PBEsol+D3(BJ) run on Hg2SeTe [P-4m2] finished: formation energy referenced to the F-43m phases of HgTe and HgSe = 10.18 meV atom⁻¹